Simulation summary

Within DFT (r2SCAN), diffusion of interstitial Ar in intermetallic PtAl2 [Fm-3m, no. 225] (Ar on a Pt site with the Pt atom pushed out at rest, highest saddle for 3D diffusion, Ar coordinated by 2 Pt and 4 Al, host Al displaced from lattice sites) is found to have a shortest Ar-Pt interatomic distance of 2.55 Å, a shortest Ar-Al interatomic distance of 2.99 Å and a distance from Ar to the nearest ideal Al lattice site (vacant) of 1.19 Å.